DFT results

When Cl at the C position (Cl_C) in 4H-carborundum [P6_3mc] (4H polytype, charge -1, on the C site with 4 Si at 1.88 to 1.90 Å, atom: Cl with 4 Si at 2.19 to 2.65 Å, part of the defect) is calculated with HSE06 ΔSCF on r2SCAN geometries (remark: such values missed their lab check, which had only other elements), the ΔEB(Cl 2p) relative to Cl_C (q = +3) is -2.46 eV.